Simulation summary

## monoclinic HgP4 in P2_1/c, (010) facet, 15.6 Å thick film
LAK results
remark: doubtful: it includes the strain energy of another functional's geometry
surface energy: 0.8 J/m²

## rhombohedral TiTa3C3 in R3m, (11-20) facet, 6.1 Å thick film
PBE results
work function: 3.4 eV

## alpha-Ta2C in P-3m1, (10-10) surface, 5.4 Å film
optB86b-vdW results
density of states within about 0.2 eV of the Fermi level: 0.998 states/eV per atom

## HfTiSi2 in Pmc21, Ta substituting for Ti, 12.5% Ta
LDA results
remark: doubtful: the average over energy may be far from the value at the Fermi level itself, and can even change the other way
density of states within about 0.4 eV of the Fermi level: 0.367 states/eV per atom

## cubic ordered Mg0.25Hg0.75Te in P-43m
RPBE results
volume: 37 Å³ per atom

## monoclinic TaMo3S6Se2 in Pm
r²SCAN+D3(BJ) results
remark: doubtful
density of states within about 0.4 eV of the Fermi level: 0.233 states/eV per atom

## tetragonal SiS2 in I-42d, neutral Si vacancy, 30-atom cell, Si-rich
PBE+D3(BJ) results
remark: doubtful: it includes the strain energy of another functional's geometry
formation energy: 4.4 eV

## Hf2ZrTiO8 in P-42m
LDA results
remark: doubtful: it includes the strain energy of another functional's geometry
energy of mixing from HfZrO4 and HfTiO4 in the Pban structure: -7.839 meV/atom

## trigonal Mg3Cd3SeS5 in P31m
MACE-MPA-0 (machine-learned potential) results
bulk modulus: 48 GPa

## NbRu3Al2 in P-3m1, (10-10) surface, 11.3 Å film
PBE results
mean distance to the nearest neighbour: 2.588 Å
distance between the film's outermost nuclei: 9.791 Å
shortest distance between two atoms: 2.552 Å

## NiAuSn6Bi2 in C2
PBEsol results
density of states within about 0.4 eV of the Fermi level: 0.464 states/eV per atom

## CdTe, (110)-cut slab, about 9 Å thick, with selenium in place of the outermost tellurium
HSE06@PBE results
electron affinity: 4.1 eV